## thermal ALD cycle RuF₅ / purge / H₂ / purge for Ru on Ru(0001), doses: 10 Pa for 2 s then 100 Pa for 10 s, with 5 s purges
a mean-field microkinetic model on optB88-vdW//rev-vdW-DF2 (worse than guessing on published processes) results
remark: this model missed its lab check; self-limited growth; the outcome rests on a by-product's vapour pressure, which is very unsure
net Ru growth per cycle (200 °C): 1.5 atoms/nm²

## thermal ALD of RuSi on Ru/Si-terminated CsCl-type RuSi(110) from Ru(acac)2(CO)2, then Si2H6, doses: 10 Pa for 2 s then 100 Pa for 10 s, with 5 s purges, acac: acetylacetonate
a mean-field microkinetic model on RPBE//rev-vdW-DF2 (worse than guessing on published processes) results
remark: this model missed its lab check; the model has no sink for the precursor's carbon, so any that stays limits growth; saturation is unsure, as dense layers rebuild the surface; no growth of RuSi; that may be false, as this functional puts deposition too far uphill
net Ru growth per cycle (100 °C): 0.00 atoms/nm²
net Si growth per cycle (100 °C): 0.00 atoms/nm²
net Ru growth per cycle (200 °C): 0.00 atoms/nm²
net Si growth per cycle (200 °C): 0.00 atoms/nm²
net Ru growth per cycle (300 °C): 0.00 atoms/nm²
net Si growth per cycle (300 °C): 0.00 atoms/nm²